intermetallic AuAgPb3 (#5), -1.5% uniaxial strain along [001] | DFT (LDA) | DOS near EF (about ±0.2 eV) 0.433 states/eV per atom
D022 TaAl3 (I4/mmm) | rev-vdW-DF2 | DOS near EF (about ±0.2 eV) 0.152 states/eV per atom | mean Fermi velocity ⟨vF⟩ 3.464 10⁵ m/s
Al5N3As2 (#119) | revPBE (remark: doubtful) | DOS near EF (about ±0.2 eV) 0.046 states/eV per atom
intermetallic PtAgCuAl (#47), -1% biaxial strain in the (001) plane | SCAN | DOS near EF (about ±0.2 eV) 0.333 states/eV per atom | mean Fermi velocity ⟨vF⟩ 7.736 10⁵ m/s
intermetallic InGa (#12) | revPBE | DOS near EF (about ±0.2 eV) 0.414 states/eV per atom | mean Fermi velocity ⟨vF⟩ 13.21 10⁵ m/s | energy per atom referenced to the CsCl-type structure 9.80 meV per atom
ZnSiN2 (#187), on the lattice of ZnGeN2 | rev-vdW-DF2 | DOS near EF (about ±0.2 eV) 0.400 states/eV per atom
TaNbC2 (R-3m), at 5 GPa | DFT-PBE | DOS near EF (about ±0.2 eV) 0.337 states/eV per atom | mean Fermi velocity ⟨vF⟩ 7.507 10⁵ m/s | enthalpy relative to the P-6m2 phase -228.1 meV per atom
indium gallium aluminum selenide (InGa2AlSe6) (#146), -0.8% biaxial strain in the (0001) plane | DFT-PBEsol (remark: doubtful) | DOS near EF (about ±0.2 eV) 0.012 states/eV per atom
intermetallic ScNb3 (#10) | DFT-r2SCAN | DOS near EF (about ±0.2 eV) 1.256 states/eV per atom
NiAs-type PtSb (#194) | revTPSS | DOS near EF (about ±0.2 eV) 0.476 states/eV per atom
SrCaDySbO6 (#216) | DFT-r2SCAN | DOS near EF (about ±0.2 eV) 0.662 states/eV per atom | spin polarization near the Fermi level -100 % | highest spin moment of any atom 4.832 μB
fluorite-type Al2Cu | DFT-PBEsol | DOS near EF (about ±0.2 eV) 0.279 states/eV per atom | mean Fermi velocity ⟨vF⟩ 11.45 10⁵ m/s
intermetallic YCu (#221) | WC | DOS near EF (about ±0.2 eV) 0.593 states/eV per atom | mean Fermi velocity ⟨vF⟩ 5.735 10⁵ m/s
cobalt silicide (CoSi) (#62) | DFT-PBE | DOS near EF (about ±0.2 eV) 0.557 states/eV per atom
intermetallic TiTaRu2 (#225) | revPBE (remark: doubtful) | DOS near EF (about ±0.2 eV) 0.869 states/eV per atom
B2 CoFe (#221) | DFT-r2SCAN | DOS near EF (about ±0.2 eV) 0.363 states/eV per atom | mean Fermi velocity ⟨vF⟩ 5.714 10⁵ m/s | spin polarization near the Fermi level -23.80 % | highest spin moment of any atom 3.045 μB [experiment: ordered moment 2.9 μB (for Fe)]